First-principles data

Ca₂NiTa₂O₈ (space group C2/c, no. 15) | r2SCAN+U shifted to the HSE06 gap | refractive index at 589 nm in a direction 18° from the a axis: 2.03 | refractive index along the b axis at 589 nm: 2.06 | RI at 589 nm (20° from the c axis): 2.07